Relaxed structures from a DFT study of these cases:
- tetrakis(dimethylamido)hafnium adsorbed on a full inhibitor layer of aniline (bound by aniline + OH* → C6H6N* + H2O; 3.3 per nm²) on hydroxylated hexagonal La2O3(0001), with 10.0 OH per nm²
- the reaction [C6H5N]H* + Hf(NMe2)4 → [C6H5N]Hf(NMe2)3* + HNMe2 (Hf(NMe2)4 = tetrakis(dimethylamido)hafnium) at a full inhibitor layer of aniline (bound by aniline + OH* → C6H6N* + H2O; 3.3 per nm²) on hydroxylated hexagonal La2O3(0001), with 10.0 OH per nm²
- the reaction O-H* + Hf(NMe2)4 → O-Hf(NMe2)3* + HNMe2 (Hf(NMe2)4 = tetrakis(dimethylamido)hafnium) at a full inhibitor layer of aniline (bound by aniline + OH* → C6H6N* + H2O; 3.3 per nm²) on hydroxylated hexagonal La2O3(0001), with 10.0 OH per nm²
- tetrakis(dimethylamido)hafnium adsorbed on a full inhibitor layer of aniline (bound by aniline + OH* → C6H6N* + H2O; 3.3 per nm²), less one molecule per cell, on hydroxylated hexagonal La2O3(0001), with 10.0 OH per nm²
- the reaction O-H* + Hf(NMe2)4 → O-Hf(NMe2)3* + HNMe2 (Hf(NMe2)4 = tetrakis(dimethylamido)hafnium) at a full inhibitor layer of aniline (bound by aniline + OH* → C6H6N* + H2O; 3.3 per nm²), less one molecule per cell, on hydroxylated hexagonal La2O3(0001), with 10.0 OH per nm²
- the reaction [C6H5N]H* + Hf(NMe2)4 → [C6H5N]Hf(NMe2)3* + HNMe2 (Hf(NMe2)4 = tetrakis(dimethylamido)hafnium) at a full inhibitor layer of aniline (bound by aniline + OH* → C6H6N* + H2O; 3.3 per nm²), less one molecule per cell, on hydroxylated hexagonal La2O3(0001), with 10.0 OH per nm²

They can include metastable forms and reference structures, such as a clean host or a free molecule. Learned potentials proposed many of the starting structures, and made any amorphous part.

A slab (C26H51HfLa36N7O57), relaxed in r2SCAN+rVV10 with the first 45 atoms held:
178
Lattice="11.7859 0 0 -5.893 10.2069 0 0 0 32.5" pbc="T T F"
O 1.963 1.134 6
O 5.891 1.134 6
O 9.82 1.134 6
O -0.001 4.536 6
O 3.927 4.536 6
O 7.856 4.536 6
O -1.966 7.938 6
O 1.963 7.938 6
O 5.891 7.938 6
La -0.001 2.267 6.603
La 3.928 2.267 6.603
La 7.856 2.267 6.603
La -1.965 5.67 6.603
La 1.963 5.67 6.603
La 5.892 5.67 6.603
La -3.93 9.072 6.603
La -0.001 9.072 6.603
La 3.928 9.072 6.603
O 3.926 0 8.106
O 7.855 0 8.106
O 11.784 0 8.106
O 1.962 3.402 8.106
O 5.891 3.402 8.106
O 9.82 3.402 8.106
O -0.002 6.805 8.106
O 3.926 6.805 8.106
O 7.855 6.805 8.106
La 1.96 1.131 9.585
La 5.888 1.131 9.585
La 9.817 1.131 9.585
La -0.005 4.533 9.585
La 3.924 4.533 9.585
La 7.853 4.533 9.585
La -1.969 7.936 9.585
La 1.96 7.936 9.585
La 5.888 7.936 9.585
O -0.004 2.265 10.241
O 3.924 2.265 10.241
O 7.853 2.265 10.241
O -1.968 5.668 10.241
O 1.96 5.668 10.241
O 5.889 5.668 10.241
O -3.933 9.07 10.241
O -0.004 9.07 10.241
O 3.924 9.07 10.241
O 5.894 7.908 11.949
O 5.876 1.072 12.027
O 1.88 1.153 12.028
O 9.888 1.167 12.047
O 3.966 4.564 12.094
O 7.795 4.562 12.084
O -1.901 7.891 12.11
O 1.923 7.937 12.118
O 0.002 4.544 12.268
La 3.876 2.224 12.676
La 7.872 2.223 12.706
La -2.049 5.636 12.742
La 2.045 5.676 12.733
La 5.882 5.75 12.715
La -3.959 9.066 12.72
La -0.009 9.101 12.671
La 3.992 9.097 12.728
La 0.001 2.232 12.837
O 5.821 2.879 14.182
O 4.045 7.137 14.18
O 6 9.806 14.157
O 2.41 3.189 14.337
O 9.288 3.257 14.339
O -3.991 7.126 14.31
O 3.633 0.2 14.351
O 8.094 0.308 14.446
H 5.913 3.701 14.727
O -1.598 5.876 15.086
O 1.708 5.882 15.091
O 0.011 8.8 15.05
O 5.909 5.249 15.346
O -0.016 2.227 15.442
La 5.854 7.792 15.616
La 5.84 0.888 15.756
La 2.015 1.186 15.752
La 3.686 4.663 15.758
La 8.148 4.754 15.819
La 9.631 1.439 15.933
La -1.993 8.013 15.937
La 2.031 8.04 15.932
La 0.041 4.575 16.055
O 4.23 9.344 16.597
O 4.067 2.43 16.659
O 7.408 2.538 16.654
O -4.19 9.133 16.75
O 3.791 6.638 17.199
O 0.036 6.92 17.219
O -1.833 3.609 17.297
O -1.444 9.918 17.397
H 4.054 9.028 17.489
H 4.054 2.339 17.622
H 7.382 2.52 17.623
H -4.132 9.05 17.71
N -3.114 6.34 17.778
N 1.54 9.772 17.805
N 1.841 4.207 17.876
H 0.545 9.567 17.949
H -2.142 6.174 18.043
H 6.045 6.353 18.043
H 0.376 2.022 18.061
H 9.676 3.581 18.22
H 2.327 5.038 18.213
H 3.879 6.698 18.154
H 0.117 7.063 18.167
H -1.892 10.15 18.218
H 9.939 0.168 18.698
C 7.787 0.498 18.746
C 1.284 1.99 18.662
C 2.092 3.158 18.71
C -3.798 6.78 18.881
C 6.573 6.804 18.882
C 9.136 0.792 19.073
H 5.767 1.089 19.23
H 0.896 0.015 19.419
C 6.817 1.299 19.415
C 1.56 0.877 19.451
H 2.411 7.629 19.491
C 3.174 3.132 19.631
H 3.799 4.018 19.726
C 9.477 1.824 19.941
H 1.23 6.404 20.014
H 4.764 7.274 19.951
C 5.852 7.284 19.967
H 0.824 8.141 20.031
C -3.162 7.23 20.062
H -2.076 7.203 20.113
H 10.527 1.99 20.159
C 1.622 7.404 20.231
C 2.652 0.864 20.313
C 7.17 2.345 20.251
C 3.44 2.013 20.402
C 8.51 2.636 20.518
H -0.607 4.409 20.581
H 6.391 2.952 20.702
H -3.032 10.203 20.922
H 4.279 2.03 21.09
H 1.051 4.081 21.111
C -3.893 7.689 21.146
C 6.501 7.746 21.109
H 8.782 3.453 21.174
H 3.571 8.979 21.224
C 0.015 4.168 21.461
N 2.111 7.486 21.586
H 1.99 9.605 21.682
H -0.286 3.169 21.814
C 2.699 8.782 21.864
H -3.367 8.011 22.039
H 5.936 8.117 21.955
H 4.781 4.075 22.144
H -2.178 5.502 22.282
H 4.711 5.826 22.38
N -0.101 5.162 22.507
C 4.51 4.867 22.86
H 3.025 8.84 22.906
C -1.438 5.228 23.05
Hf 1.619 6.121 23.026
H 3.005 2.656 23.2
N 3.126 4.774 23.263
H -1.752 4.26 23.472
H -0.017 8.267 23.643
H 5.191 4.767 23.719
H -1.494 5.972 23.848
C 2.823 3.499 23.884
H 1.77 3.453 24.184
C 0.393 8.205 24.661
H 3.432 3.331 24.785
N 1.351 7.121 24.765
H 0.85 9.181 24.882
H -0.458 8.072 25.346
H 2.655 6.202 26.112
C 1.935 7.02 26.081
H 2.458 7.946 26.364
H 1.172 6.833 26.851

A slab (C18H27La36N3O57), relaxed in r2SCAN+rVV10 with the first 45 atoms held:
141
Lattice="11.7859 0 0 -5.893 10.2069 0 0 0 30" pbc="T T F"
O 1.963 1.134 6
O 5.891 1.134 6
O 9.82 1.134 6
O -0.001 4.536 6
O 3.927 4.536 6
O 7.856 4.536 6
O -1.966 7.938 6
O 1.963 7.938 6
O 5.891 7.938 6
La -0.001 2.267 6.603
La 3.928 2.267 6.603
La 7.856 2.267 6.603
La -1.965 5.67 6.603
La 1.963 5.67 6.603
La 5.892 5.67 6.603
La -3.93 9.072 6.603
La -0.001 9.072 6.603
La 3.928 9.072 6.603
O 3.926 0 8.106
O 7.855 0 8.106
O 11.784 0 8.106
O 1.962 3.402 8.106
O 5.891 3.402 8.106
O 9.82 3.402 8.106
O -0.002 6.805 8.106
O 3.926 6.805 8.106
O 7.855 6.805 8.106
La 1.96 1.131 9.585
La 5.888 1.131 9.585
La 9.817 1.131 9.585
La -0.005 4.533 9.585
La 3.924 4.533 9.585
La 7.853 4.533 9.585
La -1.969 7.936 9.585
La 1.96 7.936 9.585
La 5.888 7.936 9.585
O -0.004 2.265 10.241
O 3.924 2.265 10.241
O 7.853 2.265 10.241
O -1.968 5.668 10.241
O 1.96 5.668 10.241
O 5.889 5.668 10.241
O -3.933 9.07 10.241
O -0.004 9.07 10.241
O 3.924 9.07 10.241
O 5.886 1.068 12.027
O 1.887 1.158 12.031
O 9.889 1.172 12.037
O 5.89 7.907 11.95
O 3.985 4.564 12.094
O 7.801 4.564 12.096
O -1.925 7.899 12.124
O 1.9 7.92 12.111
O 0.005 4.545 12.273
La 3.894 2.221 12.689
La 7.875 2.221 12.693
La -2.042 5.637 12.74
La 2.053 5.667 12.725
La 5.89 5.76 12.721
La -3.985 9.082 12.735
La -0.018 9.098 12.68
La 3.965 9.095 12.719
La 0.009 2.227 12.827
O 5.882 2.858 14.2
O 4.018 7.139 14.208
O 5.851 9.81 14.164
O 9.34 3.232 14.315
O -4.012 7.198 14.339
O 3.603 0.19 14.352
O 8.138 0.236 14.426
O 2.487 3.214 14.353
H 5.918 3.692 14.729
O -1.648 5.857 15.096
O 1.681 5.895 15.073
O -0.01 8.776 15.055
O 5.933 5.257 15.336
O 0.081 2.233 15.415
La 5.807 7.827 15.648
La 5.893 0.868 15.819
La 2.144 1.24 15.845
La 9.76 1.376 15.803
La 3.701 4.71 15.753
La 8.147 4.693 15.828
La -2.059 8.02 15.894
La 2.025 8.031 15.913
La 0.041 4.566 16.026
O 7.518 2.449 16.7
O 4.197 2.525 16.674
O -4.277 9.171 16.73
O 4.148 9.346 16.729
O 3.721 6.607 17.231
O 0.013 6.903 17.241
O -1.778 3.505 17.306
O -1.688 10.021 17.275
H 4.165 2.428 17.637
H 7.565 2.346 17.657
N -3.134 6.313 17.734
H -4.109 9.14 17.679
H 4.089 9.324 17.694
N 1.234 9.826 17.762
N 1.813 4.159 17.855
H 0.427 9.214 17.902
H -2.147 6.217 17.985
H 6.02 6.301 18.02
H 2.32 4.998 18.142
H 3.828 6.9 18.14
H 0.403 1.945 18.176
H -2.006 3.644 18.23
H 0.156 6.836 18.19
H -1.787 10.206 18.216
H 9.121 1.311 18.459
C 1.345 1.948 18.725
C 2.125 3.134 18.702
C -3.82 6.776 18.83
C 6.553 6.776 18.843
C 1.945 9.828 18.936
C 8.898 0.53 19.181
C 1.706 0.853 19.505
H -4.831 10.183 19.53
C 3.265 3.149 19.551
H 3.868 4.054 19.59
H 4.749 7.256 19.92
C 5.836 7.268 19.927
H 0.867 8.2 19.854
C -3.179 7.277 19.985
H -2.093 7.284 20.014
C 1.684 8.906 19.982
C 2.86 0.877 20.282
C 3.625 2.045 20.305
C 9.63 0.514 20.362
H 10.428 1.237 20.496
H 3.137 0.019 20.879
H 4.518 2.09 20.919
C -3.904 7.738 21.072
C 6.49 7.758 21.052
C 2.416 8.896 21.158
C 3.456 9.801 21.364
H 5.926 8.131 21.896
H 2.169 8.172 21.927
H -3.375 8.094 21.95
H 4.021 9.798 22.286

A slab (C24H44HfLa36N6O57), relaxed in r2SCAN+rVV10 with the first 45 atoms held:
168
Lattice="11.7859 0 0 -5.893 10.2069 0 0 0 32.5" pbc="T T F"
O 1.963 1.134 6
O 5.891 1.134 6
O 9.82 1.134 6
O -0.001 4.536 6
O 3.927 4.536 6
O 7.856 4.536 6
O -1.966 7.938 6
O 1.963 7.938 6
O 5.891 7.938 6
La -0.001 2.267 6.603
La 3.928 2.267 6.603
La 7.856 2.267 6.603
La -1.965 5.67 6.603
La 1.963 5.67 6.603
La 5.892 5.67 6.603
La -3.93 9.072 6.603
La -0.001 9.072 6.603
La 3.928 9.072 6.603
O 3.926 0 8.106
O 7.855 0 8.106
O 11.784 0 8.106
O 1.962 3.402 8.106
O 5.891 3.402 8.106
O 9.82 3.402 8.106
O -0.002 6.805 8.106
O 3.926 6.805 8.106
O 7.855 6.805 8.106
La 1.96 1.131 9.585
La 5.888 1.131 9.585
La 9.817 1.131 9.585
La -0.005 4.533 9.585
La 3.924 4.533 9.585
La 7.853 4.533 9.585
La -1.969 7.936 9.585
La 1.96 7.936 9.585
La 5.888 7.936 9.585
O -0.004 2.265 10.241
O 3.924 2.265 10.241
O 7.853 2.265 10.241
O -1.968 5.668 10.241
O 1.96 5.668 10.241
O 5.889 5.668 10.241
O -3.933 9.07 10.241
O -0.004 9.07 10.241
O 3.924 9.07 10.241
O 5.899 7.936 11.946
O 5.877 1.037 12.009
O 1.905 1.161 12.032
O 9.878 1.184 12.048
O 7.772 4.544 12.058
O 3.96 4.581 12.086
O -1.89 7.875 12.115
O 1.927 7.928 12.16
O -0.007 4.57 12.3
La 3.905 2.238 12.669
La 7.836 2.213 12.685
La 5.886 5.771 12.723
La -3.933 9.052 12.716
La -0.016 9.081 12.706
La 4.011 9.114 12.704
La 0.009 2.244 12.779
La -2.099 5.631 12.766
La 2.047 5.653 12.781
O 5.834 2.749 14.217
O -4.062 7.041 14.247
O 4.05 7.248 14.217
O -5.653 9.909 14.16
O 3.717 0.226 14.319
O 2.448 3.251 14.33
O 8.109 0.192 14.432
O 9.118 3.267 14.37
H 5.843 3.641 14.665
O -1.706 5.836 15.119
O 5.811 5.123 15.222
O 1.705 5.918 15.212
O 0.004 8.671 15.168
O -0.088 2.341 15.31
La 1.912 1.168 15.565
La 5.916 7.755 15.678
La 5.776 0.826 15.771
La 2.242 8.127 15.785
La 9.607 1.468 15.886
La 3.644 4.613 15.912
La 8.03 4.696 15.879
La -0.026 4.607 16.086
La -1.912 7.9 16.138
O 4.429 9.492 16.618
O 3.954 2.314 16.713
O 7.367 2.399 16.748
O -4.043 9.187 16.714
O 3.925 6.737 17.109
O -1.931 3.548 17.279
H 4.111 9.295 17.507
O -1.29 9.836 17.515
H 0.208 1.939 17.589
N 7.291 6.537 17.647
H -4.047 9.444 17.645
H 3.848 2.149 17.658
H 7.484 2.347 17.708
H 6.023 4.155 17.712
O -0.691 6.507 17.702
H 0.648 9.472 17.795
N 1.671 9.555 17.789
N 1.719 4.095 17.955
H 4.149 6.687 18.044
H -4.091 7.407 17.981
H -1.745 3.666 18.228
C 0.913 1.848 18.412
H -1.685 10.026 18.37
H 2.18 4.843 18.474
C 5.99 4.73 18.634
C 1.702 2.977 18.748
C 6.584 6.012 18.704
H -5.665 10.097 18.923
C 1.994 10.16 18.989
H 2.361 7.197 19.057
C 0.899 0.699 19.197
H 6.021 1.006 19.212
H 3.943 9.238 19.213
H 8.461 4.925 19.551
Hf -0.634 6.131 19.622
C 3.228 9.936 19.639
C 6.978 0.795 19.68
H 5.089 3.111 19.683
H 8.645 3.167 19.689
C 5.466 4.123 19.764
H -0.358 8.841 19.837
C 2.451 2.864 19.945
C 6.457 6.695 19.935
H 6.894 7.688 20.018
C 8.927 4.132 20.137
H 3.25 6.017 20.067
C 2.455 6.783 20.064
N -1.424 4.327 20.193
C 1.687 0.598 20.335
H 3.008 3.731 20.279
N 1.186 6.27 20.511
H -1.759 9.629 20.566
C 2.454 1.707 20.703
H -0.892 2.335 20.661
N -1.743 7.499 20.679
H 2.806 7.595 20.715
C -1.064 8.779 20.673
C 9.383 0.223 20.909
H -4.215 9.911 20.945
C 7.233 1.261 20.96
C 5.417 4.786 20.986
C 5.895 6.093 21.047
C -0.789 3.352 21.058
H 8.472 4.148 21.139
H 0.274 3.562 21.163
H 4.439 10.193 21.378
H 6.489 1.871 21.461
C 8.435 0.973 21.596
H 3.047 1.671 21.611
H -0.48 8.952 21.592
H 5.002 4.305 21.863
C 1.169 6.046 21.945
H -2.997 6.325 21.879
C -2.538 7.314 21.869
H -3.354 8.051 21.941
H 5.845 6.644 21.98
H -1.248 3.356 22.059
H 1.862 5.243 22.244
H 0.171 5.748 22.286
H 1.453 6.953 22.498
H 8.638 1.342 22.593
H -1.935 7.425 22.786

A slab (C26H51HfLa36N7O57), relaxed in r2SCAN+rVV10 with the first 45 atoms held:
178
Lattice="11.7859 0 0 -5.893 10.2069 0 0 0 32.5" pbc="T T F"
O 1.963 1.134 6
O 5.891 1.134 6
O 9.82 1.134 6
O -0.001 4.536 6
O 3.927 4.536 6
O 7.856 4.536 6
O -1.966 7.938 6
O 1.963 7.938 6
O 5.891 7.938 6
La -0.001 2.267 6.603
La 3.928 2.267 6.603
La 7.856 2.267 6.603
La -1.965 5.67 6.603
La 1.963 5.67 6.603
La 5.892 5.67 6.603
La -3.93 9.072 6.603
La -0.001 9.072 6.603
La 3.928 9.072 6.603
O 3.926 0 8.106
O 7.855 0 8.106
O 11.784 0 8.106
O 1.962 3.402 8.106
O 5.891 3.402 8.106
O 9.82 3.402 8.106
O -0.002 6.805 8.106
O 3.926 6.805 8.106
O 7.855 6.805 8.106
La 1.96 1.131 9.585
La 5.888 1.131 9.585
La 9.817 1.131 9.585
La -0.005 4.533 9.585
La 3.924 4.533 9.585
La 7.853 4.533 9.585
La -1.969 7.936 9.585
La 1.96 7.936 9.585
La 5.888 7.936 9.585
O -0.004 2.265 10.241
O 3.924 2.265 10.241
O 7.853 2.265 10.241
O -1.968 5.668 10.241
O 1.96 5.668 10.241
O 5.889 5.668 10.241
O -3.933 9.07 10.241
O -0.004 9.07 10.241
O 3.924 9.07 10.241
O 1.882 1.132 12.023
O 5.871 1.062 12.034
O 5.885 7.92 11.964
O 9.881 1.186 12.073
O 3.953 4.581 12.103
O 7.784 4.561 12.05
O -1.886 7.874 12.102
O 1.941 7.946 12.104
O 0.007 4.549 12.271
La 3.866 2.231 12.668
La 7.847 2.242 12.715
La 2.043 5.682 12.749
La 5.898 5.746 12.718
La -3.927 9.033 12.717
La -0.007 9.086 12.678
La 3.99 9.112 12.715
La 0.023 2.245 12.806
La -2.066 5.628 12.769
O 5.758 2.885 14.159
O 4.003 7.276 14.23
O 6.12 9.807 14.207
O 3.696 0.173 14.326
O 2.371 3.152 14.337
O -3.967 7.063 14.292
O 9.131 3.338 14.392
O 8.034 0.384 14.519
H 5.915 3.726 14.667
O 0.095 8.706 15.05
O 1.805 5.837 15.126
O -1.524 5.853 15.084
O 5.894 5.24 15.232
O -0.097 2.239 15.381
La 5.825 7.812 15.616
La 5.788 0.871 15.651
La 1.913 1.111 15.653
La 3.739 4.572 15.843
La 8.142 4.822 15.882
La 9.565 1.502 15.98
La 2.105 7.937 15.994
La -1.896 7.963 16
La 0.099 4.542 16.072
O 4.164 9.404 16.593
O 3.985 2.289 16.66
O 7.292 2.543 16.689
O -4.115 9.067 16.723
O 3.924 6.595 17.14
O 0.128 6.811 17.245
O -1.825 3.621 17.301
O -1.138 9.826 17.412
H 3.964 2.186 17.622
H 7.101 2.697 17.624
H 4.208 9.292 17.56
H 6.231 6.264 17.723
H -3.973 8.952 17.67
H 0.358 2.002 17.885
N -2.906 6.473 17.91
N 1.884 4.169 17.973
H 3.812 6.679 18.122
H -2.082 3.736 18.223
H -1.94 6.357 18.223
H 0.257 6.752 18.196
H -1.6 10.089 18.216
H 2.338 4.961 18.437
C 6.707 5.591 18.424
H 6.725 0.496 18.485
C 1.249 1.891 18.504
C 2.058 3.037 18.722
C 8.082 5.716 18.716
C 7.705 0.128 18.777
H 4.842 4.646 18.815
H 1.082 8.343 18.86
C 8.751 1.015 19.031
H 8.603 2.084 18.969
C 1.958 8.97 18.981
H -5.096 10.069 18.999
C 5.895 4.67 19.071
C 1.481 0.687 19.166
C 9.948 0.496 19.533
C 3.156 8.394 19.538
C 3.043 2.898 19.736
C 4.22 9.345 19.739
H 10.755 1.174 19.79
C 8.557 4.919 19.792
H -0.214 4.572 19.924
N 3.274 7.098 19.867
C 2.529 0.548 20.065
H 3.586 3.779 20.058
C 6.404 3.842 20.059
H -2.202 5.042 20.111
H 1.385 6.326 20.206
H -0.939 7.096 20.17
H 5.138 8.969 20.174
C 3.283 1.686 20.363
C 7.738 4.014 20.441
H 5.776 3.122 20.565
H 6.124 7.051 20.617
H -3.189 9.817 20.578
C 0.276 4.756 20.892
H 1.097 4.049 20.989
N 0.781 6.12 21.013
H 4.055 1.63 21.122
C -0.291 7.113 21.062
H 0.143 8.108 21.163
H 8.144 3.42 21.252
H -0.443 4.558 21.691
C 6.325 7.298 21.661
H 6.87 8.261 21.694
Hf 3.189 6.795 21.895
H -0.926 6.925 21.931
H 7.022 6.537 22.052
H 3.428 9.798 22.329
N 5.102 7.35 22.417
H 7.643 0.079 22.636
H 5.321 4.71 22.554
H 4.458 3.164 22.697
N 3.233 4.896 22.744
C 4.477 4.214 23.036
N 2.178 8.234 22.957
C 2.567 9.627 22.978
H 1.981 3.208 23.067
H 1.214 4.783 23.324
C 2.149 4.235 23.436
H 0.208 8.596 23.654
C 5.381 7.636 23.811
H 0.789 6.935 23.853
C 1.097 7.984 23.881
H 5.89 8.606 23.932
H 2.841 9.956 23.993
H 4.677 4.181 24.12
H 6.034 6.872 24.262
H 4.456 7.672 24.393
H 2.356 4.151 24.515
H 1.384 8.217 24.918

A slab (C24H44HfLa36N6O57), relaxed in r2SCAN+rVV10 with the first 45 atoms held:
168
Lattice="11.7859 0 0 -5.893 10.2069 0 0 0 32.5" pbc="T T F"
O 1.963 1.134 6
O 5.891 1.134 6
O 9.82 1.134 6
O -0.001 4.536 6
O 3.927 4.536 6
O 7.856 4.536 6
O -1.966 7.938 6
O 1.963 7.938 6
O 5.891 7.938 6
La -0.001 2.267 6.603
La 3.928 2.267 6.603
La 7.856 2.267 6.603
La -1.965 5.67 6.603
La 1.963 5.67 6.603
La 5.892 5.67 6.603
La -3.93 9.072 6.603
La -0.001 9.072 6.603
La 3.928 9.072 6.603
O 3.926 0 8.106
O 7.855 0 8.106
O 11.784 0 8.106
O 1.962 3.402 8.106
O 5.891 3.402 8.106
O 9.82 3.402 8.106
O -0.002 6.805 8.106
O 3.926 6.805 8.106
O 7.855 6.805 8.106
La 1.96 1.131 9.585
La 5.888 1.131 9.585
La 9.817 1.131 9.585
La -0.005 4.533 9.585
La 3.924 4.533 9.585
La 7.853 4.533 9.585
La -1.969 7.936 9.585
La 1.96 7.936 9.585
La 5.888 7.936 9.585
O -0.004 2.265 10.241
O 3.924 2.265 10.241
O 7.853 2.265 10.241
O -1.968 5.668 10.241
O 1.96 5.668 10.241
O 5.889 5.668 10.241
O -3.933 9.07 10.241
O -0.004 9.07 10.241
O 3.924 9.07 10.241
O 5.9 7.924 11.945
O 5.882 1.05 12.033
O 1.877 1.149 12.032
O 9.883 1.166 12.045
O 3.972 4.56 12.074
O 7.81 4.566 12.079
O -1.915 7.909 12.137
O 1.901 7.919 12.101
O 0.009 4.559 12.283
La 3.884 2.224 12.661
La 7.871 2.229 12.69
La 2.068 5.68 12.748
La 5.881 5.757 12.701
La -3.982 9.078 12.724
La 0.001 9.088 12.702
La 3.953 9.079 12.72
La 0.003 2.243 12.81
La -2.046 5.635 12.753
O 4.07 7.027 14.095
O 5.83 2.861 14.169
O 5.819 9.805 14.177
O 3.658 0.232 14.345
O 2.462 3.229 14.322
O 9.329 3.263 14.319
O 8.065 0.307 14.409
O -3.979 7.245 14.359
H 5.954 3.708 14.676
O -1.619 5.853 15.105
O 0.009 8.78 15.149
O 1.706 5.917 15.162
O 6.007 5.222 15.264
O 0.076 2.243 15.379
La 5.782 7.811 15.604
La 5.838 0.888 15.701
La 3.759 4.689 15.7
La 2.125 1.25 15.81
La 9.76 1.345 15.772
La 8.181 4.665 15.889
La -2.089 8.005 15.916
La 0.045 4.543 16.048
La 1.929 7.915 16.196
O 7.573 2.334 16.605
O 4.224 2.529 16.64
O -4.313 9.157 16.72
O 4.075 9.316 16.698
O 3.944 6.532 17.151
O -1.735 10.076 17.24
O -1.775 3.473 17.309
O -0.045 6.854 17.316
H 7.587 2.35 17.575
H 4.12 2.384 17.591
H 3.99 9.063 17.629
H -4.114 9.155 17.663
N 1.867 3.987 17.82
H 6.122 6.032 17.794
N -3.011 6.36 17.759
H 0.151 1.987 17.971
H -2.021 6.288 18.007
H 3.747 6.988 17.988
H 3.966 0.013 18.173
H 9.76 3.458 18.238
H 2.453 4.735 18.2
H 0.221 7.016 18.229
H 0.109 9.444 18.454
C 1.046 1.839 18.572
C 1.995 2.895 18.628
C 6.625 5.844 18.738
C 8.027 5.986 18.843
C 0.903 10.106 18.789
N 2.424 8.197 18.864
H 5.489 1.579 19.018
C 2.184 9.543 19.033
C 6.501 1.209 19.145
C 1.186 0.687 19.335
H -5.465 10.123 19.255
C 9.07 0.248 19.499
C 3.071 2.703 19.536
C 7.472 2.058 19.673
H 3.797 3.502 19.654
H 4.765 5.426 19.706
H 4.178 10.076 19.673
C 8.766 1.559 19.831
H 0.195 5.534 19.793
C 5.843 5.483 19.829
H 7.224 3.07 19.966
C -3.193 5.688 20.109
C 2.262 0.514 20.199
H 9.545 2.196 20.244
H -2.118 5.772 20.229
C 3.189 1.552 20.301
H 5.551 8.384 20.365
H 0.593 3.972 20.489
H -0.581 7.586 20.641
C 0.574 5.051 20.699
Hf 2.394 7.536 20.806
H -3.534 9.822 20.796
H -0.867 9.316 20.865
H 4.023 1.462 20.99
N 1.892 5.549 21.043
C 6.418 5.221 21.067
C 7.805 5.327 21.189
C -0.467 8.41 21.354
C 5.406 8.451 21.446
H -0.154 5.213 21.512
N 0.912 8.582 21.743
N 4.114 7.921 21.813
H 5.524 9.502 21.753
H 2.495 3.721 21.926
H 5.805 4.95 21.917
H 6.219 7.875 21.908
H 6.601 0.441 22.132
H 8.28 5.122 22.143
C 2.439 4.793 22.158
H -1.12 8.184 22.211
H 3.448 5.134 22.398
C 1.08 9.728 22.609
H 2.135 9.885 22.845
H 1.821 4.894 23.067
C 3.993 7.751 23.249
H 2.987 7.408 23.522
H 4.711 7.012 23.635
H 0.535 9.606 23.558
H 4.167 8.695 23.788
